Calculated properties

HSE gives BaCa2Au2 [I4/mmm] a density of states within about 0.4 eV of the Fermi energy of 0.569 states/eV per atom.
r²SCAN predicts that a Fe dopant on a Cr site in Cr₃C₂ [R3̄c] (1/24 substitution) (remark: doubtful) has a density of states within about 0.4 eV of the Fermi energy of 0.657 states/eV per atom, a spin polarisation of the electronic states near the Fermi level of -4.07 %, a net μ_spin per cell of 3.42 μ_B and a largest local magnetic moment (spin contribution) of 2.397 μ_B.
r²SCAN+SOC gives LiZr₃ [I4/mmm] a density of states within about 0.4 eV of the Fermi energy of 1.037 states/eV per atom.
r²SCAN gives a Mo dopant on a Fe site (site 1 of 2) in MnFe₄Ni₁₅ [P4/mmm] (25% Mo-doped) a density of states within about 0.4 eV of the Fermi energy of 0.644 states/eV per atom, a spin polarisation of the electronic states near the Fermi level of -31.93 %, a net μ_spin per cell of 22.23 μ_B and a largest local magnetic moment (spin contribution) of 3.762 μ_B.